Simulation summary

AgAlSSe (Cc, #9) was studied in SCAN, where its calculated smallest direct gap equals 1.911 eV. Within GW (G0W0@PBE), ordered Sc$_{0.75}$Al$_{0.25}$N (P$\bar{4}$3m, #215) (-0.75% uniaxial deformation along [110]) is found to have a calculated smallest direct gap of 3.491 eV. Within PBE+D3, PrBiTe$_2$Cl$_2$ (P4mm, #99) (+1% uniaxial deformation along [110]) is found to have a largest spin moment on one atom of 2.223 μB. Within PBEsol, BaFe$_2$TiO$_6$ (R3, #146) is found to have a volume of 12 Å³/atom. Within r2SCAN, Na6MnCl8 (Fm-3m) is found to have a magnetic moment of 0.3 μB/atom. MoCo (R-3m) was studied in PET-OMat-S (machine-learned potential), where its volume equals 13 Å³/atom. Within PET-OMat-S (machine-learned potential), NiPtF$_6$ (R$\bar{3}$, #148) (+0.75% biaxial strain parallel to (0001)) is found to have an energy relative to the unstrained cell of 0.196 meV/atom and a mean in-plane stress, positive in tension of 0.316 GPa. Within LDA, C15 SrRh$_2$ is found to have a density of states within about 0.2 eV of the Fermi level of 1.152 states/eV per atom. Within SevenNet-0 (machine-learned potential), MgCd$_4$S$_3$Se$_2$ (Cm, #8) is found to have a lowest optical phonon at the zone centre (negative if imaginary) of 41.91 cm⁻¹. Within MACE-MPA-0 (machine-learned potential), IrCu2Al (P4/mmm) is found to have a volume of 13 Å³/atom. CsCl-type SiCo (Pm-3m) was studied in LDA (remark: doubtful: the cell is unstable against strain in DFT), where its elastic constant C11 equals 226.7 GPa, its elastic constant C12 equals 256.4 GPa and its elastic constant C44 equals 80.99 GPa. Pb$_2$Si$_3$C$_3$Sn$_2$ (R3m, #160) was studied in PBEsol, where its formation energy equals 0.3 eV/atom. Within PBEsol, TiC (P6$_3$mc, #186) is found to have a density of states within about 0.2 eV of the Fermi level of 0.126 states/eV per atom. A sheet of PtSTe was studied in WC, where its density of states within about 0.2 eV of the Fermi level equals 1.142 states/eV per atom. Within MACE-MPA-0 (machine-learned potential), LaYSc$_2$O$_6$ (R32, #155) (remark: without LO-TO splitting) is found to have a highest zone-center phonon of 664 cm-1. Within PBE, ScTaO$_4$ (P2$_1$, #4) is found to have a lattice constant a of 5.058 Å, a lattice constant b of 5.096 Å, a lattice constant c of 5.277 Å, a density of 7.181 g/cm³, a mean distance to the nearest neighbour of 2.027 Å and a β of the conventional cell of 99.69 °. Within PET-MAD-S 1.6 (machine-learned potential), Ge$_2$Ga$_2$Se$_5$ (P$\bar{3}$m1, #164) (remark: doubtful: it includes the strain energy of another functional's geometry) is found to have a formation energy of -0.4 eV/atom. Within optB88-vdW, ordered Mo$_2$Se$_{0.5}$S$_{0.5}$ (P$\bar{3}$m1, #164) is found to have a volume of 17 Å³/atom. ordered Ge$_{1.5}$Si$_{1.5}$C (P3m1, #156) was studied in LDA, where its volume equals 15 Å³/atom. Within r2SCAN+D3(BJ)-ATM, LaNbO$_4$ (P$\bar{4}$m2, #115) (lattice parameters set to YNbO$_4$ values) is found to have an electron effective mass of 0.78 m_e. PbCaTiZrO$_6$ (F$\bar{4}$3m, #216) was studied in TPSS, where its volume equals 13 Å³/atom. Within HSE06@PBE, zinc-blende BeSe (F$\bar{4}$3m, #216) (-1% uniaxial deformation along [110]) is found to have a calculated band gap of 3.3 eV. Experimentally, unstrained BeSe (F-43m) has a band gap of 4.0 eV. NaLiV$_2$O$_4$ (P$\bar{3}$m1, #164) (lattice parameters set to NaLiNb$_2$O$_4$ values) was studied in PBE, where its mean distance to the nearest neighbour equals 2.144 Å and its mean distance from the V site to its 6 nearest neighbours equals 2.089 Å. ordered Mg$_{0.5}$Hg$_{0.5}$S (R3m, #160) was studied in PBEsol (remark: doubtful), where its mean electronic relative permittivity equals 6.918 and its long-wavelength refractive index (mean over directions) equals 2.630.